Calculated properties

Q: What does DFT (PBE) give for Co3O4 (Fd-3m) (-3% biaxial strain in the (001) plane) (remark: doubtful)?
A: The strain energy Es is 16.45 meV/atom.